First-principles data

formula & symmetry & case & theory & remark & result \\
\hline
Al3PAs2 & I-4m2, tetragonal & - & PET-OMAD-S (machine-learned potential) & without LO-TO splitting & highest Γ-point phonon frequency 420 1/cm \\
HfSiO4 & F-43m & - & GW (G0W0@PBE) & - & calculated smallest valence-to-conduction band gap at the same k-point 6.997 eV \\
In4Se3S & P3m1 & -2% biaxial strain in the (0001) plane & SevenNet-0+D3(BJ) (machine-learned potential) & - & strain energy E_s 6.966 meV/atom; average in-plane stress (σ_xx + σ_yy)/2 (tensile > 0) -2.020 GPa \\
Pb2ScTaS6 & C2/m & -0.5% uniaxial strain along [100] & DFT-PBE & - & reciprocal of the direction-averaged inverse hole effective mass 0.491 mₑ; strain energy E_s 0.150 meV/atom; uniaxial stress (+ tensile, − compressive) -0.388 GPa \\
YTaO4 (yttrium orthotantalate) & P-4m2, tetragonal & - & DFT-PBEsol & doubtful & electron band mass 0.65 mₑ \\
ordered Si0.5Sn0.5 & Pmm2, orthorhombic & - & PET-MAD-S 1.6 (machine-learned potential) & - & lowest optical-branch frequency at the BZ center (negative for an imaginary mode) 49.69 1/cm \\
SnGePCl & - & freestanding sheet, biaxial strain ε_∥ = +2.25% & rev-vdW-DF2 & doubtful & reciprocal of the direction-averaged inverse hole effective mass 0.504 mₑ \\
W2TeO9 & P4/mmm, tetragonal & - & DFT-PBEsol & - & ΔE_f -1.73 eV atom⁻¹ \\